First-principles data

formula	symmetry	theory	relative energy E_rel (reference: I4/mmm structure) [meV per atom]
tantala (Ta2O5)	Pmmn, #59	SevenNet-l3i5+D3(BJ) (machine-learned potential)	-175.7
silica (SiO2)	P6_222, #180	GGA-PBE	-2.20